Simulation summary

Ba3Au3In in C2/m / r²SCAN / worst-axis ρ0λ 47.5 ×10⁻¹⁶ Ω m²